{"formula": "an O vacancy near the interface of orthorhombic HfO2(100) on amorphous Al2O3", "case": "0.1 Å into the amorphous Al2O3 from interface 2, at a site bonded to 2 Al + 2 Hf", "xc": "HSE", "remark": "one site in one model; the glass itself may hold the carrier; this method missed its lab check", "vertical 0 → -1 transition level above the valence band maximum of orthorhombic HfO₂ [eV]": 6.08, "ionic relaxation energy in charge state -1 after a vertical transition from charge state 0 [eV]": 0.72, "vertical -1 → 0 transition level above the valence band maximum of orthorhombic HfO₂ [eV]": 4.25, "ionic relaxation energy in charge state 0 after a vertical transition from charge state -1 [eV]": 1.11, "ΔQ = (Σ mi ΔR_i²)^½ between charge states 0 and -1 [amu^½ Å]": 2.8}